DFT results

| formula | space group | system | measured | theory | remark | result |
|---|---|---|---|---|---|---|
| TiNb$_2$CN$_2$ (110) surface | I4/mmm, #139 | 8.7 Å thick layer | - | HISS | doubtful: it includes the strain energy of another functional's geometry | surface energy 1.69 J/m² |
| Li$_4$Ca$_3$Si$_2$N$_6$ | C2/m, #12 | neutral antisite Li on the Ca sublattice (Li$_{\mathrm{Ca}}$) (8-fold site), relative to the pure elements, supercell of 30 atoms | - | r2SCAN+D3(BJ) | doubtful: it includes the strain energy of another functional's geometry | formation energy 2.72 eV |
| Ga$_2$Al$_3$O$_8$ (gallium aluminum oxide) | C2/m, #12 | (110) facet, 14.5 Å thick layer | - | DFT (PBEsol) | - | calculated band gap 0.00 eV |
| Mg$_2$CdZnS$_4$ (magnesium cadmium zinc sulfide) | Cm, #8 | (010) facet, 9.9 Å thick layer | - | HSEsol | - | calculated band gap 3.59 eV |
| Nb$_2$CoPtGe$_2$ (niobium cobalt platinum germanide) | Pmc2$_1$, #26 | - | - | DFT-LDA | - | density of states within about 0.4 eV of the Fermi level 0.618 states/eV per atom |
| Zn$_3$SeTe$_2$ (10$\bar{1}$0) surface | P6$_3$mc, #186 | 3.6 Å thick layer | - | DFT (PBEsol) | - | ionization potential 5.34 eV |
| HfZr2Cr2N5 | C2/m | neutral Zr vacancy, 30-atom cell, from the pure elements | - | r2SCAN-L | doubtful: it includes the strain energy of another functional's geometry | formation energy 1.85 eV |
| Sn3Ge8Si | P3m1 | As substituting for Ge (site 4 of 8), 1 in 24 | - | DFT (PBEsol) | doubtful | substitution energy 0.04 eV |
| Mg$_2$PtPd intermetallic | Cmmm, #65 | Ni on the Pt site (Ni$_{\mathrm{Pt}}$), on 1 of 8 sublattice sites | - | HSE06 hybrid DFT | - | substitution energy 1.69 eV |
| Sb3AsTe3 | C2/m | neutral As vacancy, 42-atom cell, from the pure elements | - | r2SCAN+D3(BJ) | - | formation energy 1.68 eV |
| ZrVGe (zirconium vanadium germanide) | I4/mmm, #139 | (001) facet, 7.2 Å thick layer | - | PBEsol+SOC | - | work function 3.20 eV |
| C15 TiCo2 | Fd-3m | As substituting for Ti, 1 in 8 | - | HSE06 hybrid DFT | - | density of states within about 0.4 eV of the Fermi level 0.499 states/eV per atom; spin polarisation near the Fermi level -1.24 %; net spin moment of the cell 17.98 μB; largest spin moment on one atom 1.912 μB |
| MgNiIn intermetallic | Pnma, #62 | - | - | r2SCAN meta-GGA | - | formation energy -0.19 eV per atom |
| YCo2Ga2 | Cmme | - | - | r2SCAN meta-GGA | - | density of states within about 0.4 eV of the Fermi level 0.663 states/eV per atom |
| WMo2Co2 | I4mm | (110) surface, 10.9 Å film | - | r2SCAN meta-GGA | - | net magnetic moment 0.48 μB per atom |
| Pd3CuZn2 | P4/mmm | neutral Zn-on-Pd antisite (next to 4 Cu, 6 Pd and 4 Zn), 24-atom cell, from the pure elements | - | optB88-vdW | doubtful: it includes the strain energy of another functional's geometry | formation energy 0.80 eV |
| IrCoRhAl$_4$ intermetallic | Amm2, #38 | - | - | HSE12s | - | density of states within about 0.4 eV of the Fermi level 0.309 states/eV per atom |
| MgAg$_2$Zn intermetallic | P4/mmm, #123 | - | - | DFT (PBEsol) | - | bulk modulus 90 GPa |
| potassium dichloroiodate(I) | P6$_3$/mmc, #194 | (11$\bar{2}$0) facet, 5.0 Å thick layer | - | HSE06 hybrid DFT | - | calculated smallest direct gap 3.623 eV |
| TbAu2Si2 | I4/mmm | - | ordered moment 8.7 μB (for Tb) | BEEF-vdW | - | density of states within about 0.4 eV of the Fermi level 1.159 states/eV per atom; spin polarisation near the Fermi level -77.72 %; largest spin moment on one atom 5.595 μB |
| Zr$_3$CoAl$_3$Sn$_2$ intermetallic | P$\bar{6}$2m, #189 | (10$\bar{1}$0) facet, 12.1 Å thick layer | - | HSEsol | - | net magnetic moment 0.11 μB per atom |
| MgZn$_3$Se$_3$Te (11$\bar{2}$0) surface | R3m, #160 | 4.1 Å thick layer | - | HSE06 hybrid DFT | - | electron affinity 2.94 eV |
| MgCoCrS4 | Imma | - | - | PBEsol+DMFT | - | largest lasting moment of a d shell in the paramagnet 3.107 μB; largest instantaneous moment of a d shell 3.319 μB |
| Pd$_8$AuSn$_6$ intermetallic | R$\bar{3}$, #148 | neutral Pd monovacancy (V$_{\mathrm{Pd}}$) (8-fold site), relative to the pure elements, supercell of 30 atoms | - | MACE-MPA-0 (machine-learned potential) | - | formation energy 0.87 eV |